Simulation summary

We ran DFT (r2SCAN) on a neutral Ga vacancy defect (site 2 of 8) in Ga8P7As (P3m1, No. 156) (48-atom host supercell, chemical potentials taken from the elemental phases) (remark: doubtful) and found that its defect formation enthalpy ΔHf is 4.82 eV. When a neutral Y vacancy defect (next to 1 C, 1 N and 4 O) in Y4CNO2 (I4/mmm, No. 139) (32-atom host supercell, chemical potentials taken from the elemental phases) is calculated with DFT (PBEsol), the defect formation enthalpy ΔHf is 2.96 eV. We ran DFT (r2SCAN) on a neutral P vacancy defect (site 2 of 4) in B7P4AsSb2 (Cm, No. 8) (28-atom host supercell, chemical potentials taken from the elemental phases) (remark: doubtful: the cell, or its vacuum, may be too small for this result) and found that its defect formation enthalpy ΔHf is 5.93 eV. When a neutral Ga vacancy defect in GaZnMg (C2/m, No. 12) (24-atom host supercell, chemical potentials taken from the elemental phases) is calculated with MACE-MPA-0 (machine-learned potential) (remark: doubtful: a label or description may not fit the structure that was computed), the defect formation enthalpy ΔHf is 0.41 eV. We ran MACE-MPA-0 (machine-learned potential) on neutral Pt on the Co site (site 2 of 2) in Al5Ni2PtCo2 (P4mm, No. 99) (40-atom host supercell, chemical potentials taken from the elemental phases) and found that its defect formation enthalpy ΔHf is -0.57 eV. When a neutral Se vacancy defect (site 1 of 5) in AlGa7Se5S3 (P3m1, No. 156) (48-atom host supercell, chemical potentials taken from the elemental phases) is calculated with r2SCAN+D3(BJ), the defect formation enthalpy ΔHf is 3.56 eV. When neutral La on the Ag site in AgPd2La3 (R-3c, No. 167) (24-atom host supercell, chemical potentials taken from the elemental phases) is calculated with rev-vdW-DF2 (remark: doubtful: it includes the strain energy of another functional's geometry), the defect formation enthalpy ΔHf is 1.21 eV. When a neutral interstitial B atom in Nb2Ta4C3 (P3m1, No. 156) (36-atom host supercell, chemical potentials taken from the elemental phases) is calculated with hybrid DFT (HSE06) (remark: doubtful: it includes the strain energy of another functional's geometry), the defect formation enthalpy ΔHf is -0.32 eV. When a neutral N vacancy defect (site 1 of 4) in Nb3Ti4N7 (C2/m, No. 12) (42-atom host supercell, chemical potentials taken from the elemental phases) is calculated with DFT (r2SCAN), the defect formation enthalpy ΔHf is 2.22 eV. We ran hybrid DFT (HSE06) on a neutral O vacancy in La2ZnO2 (I4/mmm) (25-atom cell, from the pure elements) (remark: doubtful: it includes the strain energy of another functional's geometry) and found that its defect formation enthalpy ΔHf is 5.96 eV. We ran hybrid DFT (HSE06) on a neutral Ir vacancy defect in IrBa2O6 (P6_3mc, No. 186) (54-atom host supercell, chemical potentials taken from the elemental phases) (remark: doubtful: it includes the strain energy of another functional's geometry) and found that its defect formation enthalpy ΔHf is 8.98 eV. When neutral Ca on the Mg site (site 1 of 2) in YMg4Ca5 (P4/mmm, No. 123) (40-atom host supercell, chemical potentials taken from the elemental phases) is calculated with DFT (PBEsol), the defect formation enthalpy ΔHf is 0.40 eV.